First-principles data

| Crystal | System | Functional | Remark | Formation energy from bulk rutile (P42/mnm) and free O₂ molecules at 0 K [meV per cation] |
|---|---|---|---|---|
| 6-cation-layer rutile (P42/mnm) TiO₂(100) slab in vacuum | 2×2 supercell, 2 × (O adsorbed as peroxide) per 54 Å² cell on each surface | LDA on r2SCAN+rVV10 geometries | not checked against measurements; these methods wrongly put other TiO2 phases below rutile | 295.6 |